Simulation summary

Compound; Space group; Case; Method; Remark; Electron effective mass [electron masses]; expt.
zinc-blende GaAs; F-43m; +4.5% shear strain between [110] and [001]; GGA-PBEsol; doubtful: the gap is so narrow that the bands may be inverted; 0.02; unstrained GaAs (F-43m): electron mass = 0.067 m_e (bulk)
rutile HfO₂; -; -; GGA-PBEsol; -; 0.72; -